Rh2Si [Pnma], stoichiometric crystal | r2SCAN + transition-state theory with r2SCAN vibrations (remark: this method missed its lab check on diffusion in compounds; a lower path may exist) | E<sub>a</sub>(Rh, ∥ c, 300 °C) for net transport, non-tracer: 2.95 eV | base-10 logarithm of the net-transport diffusion coefficient of rhodium along [001], as distinct from its tracer value, in cm²/s at 100 °C: -40.3 | base-10 logarithm of the net-transport diffusion coefficient of rhodium along [001], as distinct from its tracer value, in cm²/s at 300 °C: -26.4 | base-10 logarithm of the net-transport diffusion coefficient of rhodium along [001], as distinct from its tracer value, in cm²/s at 400 °C: -22.5 | Arrhenius pre-exponential term for net Rh transport diffusivity along [001], not tracer diffusivity: 0.3 cm²/s | c-axis diffusion activation volume of Rh for net transport, not tracer diffusion: 0.85 atomic volumes
RhSi [Pnma], 0.2 at.% excess Si | PBEsol + transition-state theory with r2SCAN vibrations (remark: the same calculation in r2SCAN missed its lab check on diffusion in compounds; a lower path may exist) | E<sub>a</sub> of the net-transport (non-tracer) diffusivity of Rh along b at 300 °C: 2.93 eV | base-10 logarithm of the net-transport diffusion coefficient of rhodium along [010], as distinct from its tracer value, in cm²/s at 100 °C: -44.0 | base-10 logarithm of the net-transport diffusion coefficient of rhodium along [010], as distinct from its tracer value, in cm²/s at 300 °C: -30.2 | base-10 logarithm of the net-transport diffusion coefficient of rhodium along [010], as distinct from its tracer value, in cm²/s at 400 °C: -26.4